First-principles data

CsLaZnF6 [P312]; DFT (PBEsol); mean atomic volume 21 A^3/atom
RbLiPtF6 [P312]; SevenNet-0 (machine-learned potential); mean atomic volume 17 A^3/atom